Crystal  System  Theory  Remark  Step line energy normalized to that of the B step (close-packed, triangular microfacet)
NiSi2  open step along [11-2] on the (111) surface, fluorite structure, unreconstructed, one layer high  r²SCAN+rVV10 on rescaled PBEsol geometries  this method missed its lab check; not converged with the slab's thickness or the k-mesh  1.69